Simulation summary

With DFT (r2SCAN), we obtain for HfPdSi in Pnma a field gradient Vzz (Hf) of -7.88 ×10²¹ V/m², a field gradient's asymmetry (Hf) of 0.00, a quadrupole coupling size (Hf) of 642 MHz, a highest NQR line (Hf) of 138 MHz, a field gradient Vzz (Pd) of -2.06 ×10²¹ V/m² and a field gradient's asymmetry (Pd) of 0.34.
With DFT (r2SCAN), we obtain for Hf3Zn4Al2 in C2/m a field gradient Vzz (Al) of 1.99 ×10²¹ V/m², a field gradient's asymmetry (Al) of 0.12, a quadrupole coupling size (Al) of 7.06 MHz and a highest NQR line (Al) of 2.11 MHz.
With DFT (r2SCAN), we obtain for ScPdSn in P-62m a field gradient Vzz (Sc) of -1.07 ×10²¹ V/m², a field gradient's asymmetry (Sc) of 0.72, a quadrupole coupling size (Sc) of 5.68 MHz, a highest NQR line (Sc) of 1.15 MHz, a field gradient Vzz (Pd) of 2.40 ×10²¹ V/m² and a field gradient's asymmetry (Pd) of 0.09.
Calculations on TlCu(SeO4)(OH) in P21/m with r2SCAN+U yield a field gradient Vzz (Tl) of -11.6 ×10²¹ V/m², a field gradient's asymmetry (Tl) of 0.19, a field gradient Vzz (Cu) of -17.3 ×10²¹ V/m², a field gradient's asymmetry (Cu) of 0.62, a quadrupole coupling size (Cu) of 92.0 MHz and a highest NQR line (Cu) of 48.8 MHz.
Calculations on MnSn2O2Br2 in C2/m with r2SCAN+U+rVV10 yield a field gradient Vzz (Mn) of -7.11 ×10²¹ V/m², a field gradient's asymmetry (Mn) of 0.18, a quadrupole coupling size (Mn) of 56.7 MHz, a highest NQR line (Mn) of 16.9 MHz, a field gradient Vzz (Sn) of -22.8 ×10²¹ V/m² and a field gradient's asymmetry (Sn) of 0.49.
Calculations on CaZnSn in P63mc with DFT (r2SCAN) yield a field gradient Vzz (Ca) of 0.20 ×10²¹ V/m², a field gradient's asymmetry (Ca) of 0.00, a quadrupole coupling size (Ca) of 0.193 MHz, a highest NQR line (Ca) of 0.041 MHz, a field gradient Vzz (Zn) of 3.05 ×10²¹ V/m² and a field gradient's asymmetry (Zn) of 0.00.
Calculations on Ti2NiZn2 in P4/nmm with DFT (r2SCAN) yield a field gradient Vzz (Ni) of -1.50 ×10²¹ V/m², a field gradient's asymmetry (Ni) of 0.00, a quadrupole coupling size (Ni) of 5.89 MHz and a highest NQR line (Ni) of 2.95 MHz.
With DFT (r2SCAN), we obtain for Au4Sn in C2/m a field gradient Vzz (Sn) of -4.33 ×10²¹ V/m² and a field gradient's asymmetry (Sn) of 0.95.
Calculations on MgPdPtAu in Pmmm with DFT (r2SCAN) yield a field gradient Vzz (Mg) of 0.49 ×10²¹ V/m², a field gradient's asymmetry (Mg) of 0.77, a quadrupole coupling size (Mg) of 2.37 MHz, a highest NQR line (Mg) of 0.652 MHz, a field gradient Vzz (Pd) of -3.85 ×10²¹ V/m² and a field gradient's asymmetry (Pd) of 0.40.
With r2SCAN+rVV10, we obtain for Rb3SbO3Se in R3c a field gradient Vzz (Rb) of 6.63 ×10²¹ V/m², a field gradient's asymmetry (Rb) of 0.90, a quadrupole coupling size (Rb) of 21.4 MHz, a highest NQR line (Rb) of 12.0 MHz, a field gradient Vzz (Sb) of 6.89 ×10²¹ V/m² and a field gradient's asymmetry (Sb) of 0.00.
Calculations on Li2ZrP2 in P-3m1 with DFT (r2SCAN) yield a field gradient Vzz (Li) of 0.00 ×10²¹ V/m², a field gradient Vzz (Zr) of -2.24 ×10²¹ V/m², a field gradient's asymmetry (Zr) of 0.00, a quadrupole coupling size (Zr) of 9.54 MHz, a highest NQR line (Zr) of 2.86 MHz and a field gradient Vzz (P) of -0.16 ×10²¹ V/m².
With r2SCAN+U, we obtain for cubic spinel cadmium chromite a field gradient Vzz (Cd) of 0.00 ×10²¹ V/m², a field gradient Vzz (Cr) of -2.51 ×10²¹ V/m², a field gradient's asymmetry (Cr) of 0.00, a quadrupole coupling size (Cr) of 9.10 MHz, a highest NQR line (Cr) of 4.55 MHz and a field gradient Vzz (O) of 0.55 ×10²¹ V/m².
Calculations on Sc4NiPd2Zn in R-3m with DFT (r2SCAN) yield a field gradient Vzz (Ni) of 0.75 ×10²¹ V/m², a field gradient's asymmetry (Ni) of 0.00, a quadrupole coupling size (Ni) of 2.94 MHz, a highest NQR line (Ni) of 1.47 MHz, a field gradient Vzz (Pd) of 0.19 ×10²¹ V/m² and a field gradient's asymmetry (Pd) of 0.00.
With DFT (r2SCAN), we obtain for Mg11In9Ga4 in Cmmm a field gradient Vzz (Ga) of 1.96 ×10²¹ V/m², a field gradient's asymmetry (Ga) of 0.49, a quadrupole coupling size (Ga) of 8.11 MHz and a highest NQR line (Ga) of 4.22 MHz.
With DFT (r2SCAN), we obtain for V4InGeC2 in P-6m2 a field gradient Vzz (In) of -19.0 ×10²¹ V/m², a field gradient's asymmetry (In) of 0.00, a quadrupole coupling size (In) of 356 MHz, a highest NQR line (In) of 59.3 MHz, a field gradient Vzz (Ge) of -17.5 ×10²¹ V/m² and a field gradient's asymmetry (Ge) of 0.00.
Calculations on KSb(CO3)2 in C2/c with DFT (r2SCAN) yield a field gradient Vzz (K) of -2.36 ×10²¹ V/m², a field gradient's asymmetry (K) of 0.27, a quadrupole coupling size (K) of 3.45 MHz, a highest NQR line (K) of 1.74 MHz, a field gradient Vzz (Sb) of -29.5 ×10²¹ V/m² and a field gradient's asymmetry (Sb) of 0.48.
Calculations on Ba8AsP3I4 in R-3m with r2SCAN+rVV10 yield a field gradient Vzz (As) of 3.11 ×10²¹ V/m², a field gradient's asymmetry (As) of 0.00, a quadrupole coupling size (As) of 23.4 MHz, a highest NQR line (As) of 11.7 MHz, a field gradient Vzz (P) of 1.22 ×10²¹ V/m² and a field gradient's asymmetry (P) of 0.14.
Calculations on LaRuIr2Al4 in R-3m with DFT (r2SCAN) yield a field gradient Vzz (La) of -3.09 ×10²¹ V/m², a field gradient's asymmetry (La) of 0.00, a quadrupole coupling size (La) of 15.4 MHz, a highest NQR line (La) of 3.29 MHz, a field gradient Vzz (Ru) of -2.26 ×10²¹ V/m² and a field gradient's asymmetry (Ru) of 0.00.
Calculations on Ca(NH3)2Cl2 in Imma with r2SCAN+rVV10 yield a field gradient Vzz (Ca) of -3.61 ×10²¹ V/m², a field gradient's asymmetry (Ca) of 0.25, a quadrupole coupling size (Ca) of 3.56 MHz, a highest NQR line (Ca) of 0.758 MHz, a field gradient Vzz (N) of -7.06 ×10²¹ V/m² and a field gradient's asymmetry (N) of 0.00.
Calculations on Pd6SbTe2 in I4mm with DFT (r2SCAN) yield a field gradient Vzz (Sb) of -0.12 ×10²¹ V/m², a field gradient's asymmetry (Sb) of 0.00, a quadrupole coupling size (Sb) of 1.59 MHz and a highest NQR line (Sb) of 0.477 MHz.
With DFT (r2SCAN), we obtain for Sr2PdCu6Si in R-3m a field gradient Vzz (Sr) of -3.29 ×10²¹ V/m², a field gradient's asymmetry (Sr) of 0.00, a quadrupole coupling size (Sr) of 24.2 MHz, a highest NQR line (Sr) of 4.04 MHz, a field gradient Vzz (Pd) of -11.6 ×10²¹ V/m² and a field gradient's asymmetry (Pd) of 0.00.
Calculations on CaRu4Si2 in Cmmm with DFT (r2SCAN) yield a field gradient Vzz (Ca) of -2.42 ×10²¹ V/m², a field gradient's asymmetry (Ca) of 0.05, a quadrupole coupling size (Ca) of 2.39 MHz, a highest NQR line (Ca) of 0.512 MHz, a field gradient Vzz (Si) of -0.36 ×10²¹ V/m² and a field gradient's asymmetry (Si) of 0.57.
With DFT (r2SCAN), we obtain for Sr2YPd4Ga3 in P-4m2 a field gradient Vzz (Sr) of 1.81 ×10²¹ V/m², a field gradient's asymmetry (Sr) of 0.01, a quadrupole coupling size (Sr) of 13.4 MHz, a highest NQR line (Sr) of 2.23 MHz, a field gradient Vzz (Y) of 8.43 ×10²¹ V/m² and a field gradient's asymmetry (Y) of 0.00.
Calculations on HfRhAuZn in I-4m2 with DFT (r2SCAN) yield a field gradient Vzz (Zn) of 0.54 ×10²¹ V/m², a field gradient's asymmetry (Zn) of 0.00, a quadrupole coupling size (Zn) of 1.59 MHz and a highest NQR line (Zn) of 0.476 MHz.